DFT results

| Crystal | Space group | Method | Remark | Bulk modulus [GPa] |
|---|---|---|---|---|
| MnWTa2 | #123 | MACE-MPA-0 (machine-learned potential) | - | 292 |
| B2 AlPt | #221 | r2SCAN | doubtful | 205 |
| Ga5Co6Hf | #65 | PET-OMat-S (machine-learned potential) | - | 165 |
| IrPt2Sn4 | R-3m | PBEsol | - | 132 |
| AlCr4 | #87 | PET-OMat-S (machine-learned potential) | - | 190 |
| GaYF6 | #225 | SevenNet-l3i5 (machine-learned potential) | - | 91 |
| Ba4TeSeH4 | #65 | LDA | - | 42 |
| PtPdLa3Ge4 | #8 | PET-MAD-S 1.6 (machine-learned potential) | - | 76 |